Rh-Zn compound Rh₃Zn₄ (R-3) by r2SCAN => energy of formation -0.45 eV/atom